Simulation summary

Li2CaTe2 [P-3m1, No. 164] | r2SCAN meta-GGA | E_form -1.49 eV atom⁻¹
Mg4Rh2ZnSn [P-4m2, No. 115] | r²SCAN+rVV10 | E_form -0.32 eV atom⁻¹